Simulation summary

According to PBEsol on r2SCAN+rVV10 geometries, a freestanding (111)-oriented cubic Fm-3m ZrO2 thin film with a thickness of 5 cation layers (with 2 × (O replaced by 2 F) on each face per 45 Å² cell) (remark: not checked against measurements; the film left that phase as it relaxed, and what it became depends on the search) has an excess energy normalised to surface area, averaged over both sides, taking the crystal and free HF and H2O at 0 K as zero of -0.510 J/m², a total energy referenced to the monoclinic (P21/c) bulk crystal and isolated HF and H2O at T = 0 K of 0.9 meV per cation and an absolute vacuum-level difference between the two surfaces of 0.00 eV.
At the LDA on r2SCAN+rVV10 geometries level, a substrate-free Hf0.5Zr0.5O2 film with a thickness of 6 cation layers, cut parallel to the (001) plane of the polar Pca21 crystal (polar axis c, Hf and Zr in alternate planes, with 1 H2O taken up on each face per 26 Å² cell, faces named by its polarization as cut) (remark: not checked against measurements; the film left that phase as it relaxed, and what it became depends on the search) shows a slab energy in excess of the bulk crystal and free H2O at 0 K, divided by the total area of both surfaces of 0.395 J/m² and a ΔE vs. bulk m-phase (P21/c) and free H2O at 0 K of 152.6 meV per cation.
According to LDA on r2SCAN+rVV10 geometries, a substrate-free film of 6 cation layers cut parallel to (0001) from a wurtzite-type ZnO crystal (P63mc) (2×2 cell, with 1 × (NH2⁻ added on the positive face and H⁺ added on the negative face) per 36 Å² cell) (remark: not checked against measurements; unsure, as the film's gap is nearly or fully closed in r2SCAN+rVV10; includes the effect of the field from its faces' net charge) has a slab energy in excess of the bulk crystal and free NH3 at 0 K, divided by the total area of both surfaces of 0.979 J/m² and an E_rel (refs. bulk P63mc WZ and free NH3, 0 K) of 184.1 meV per cation.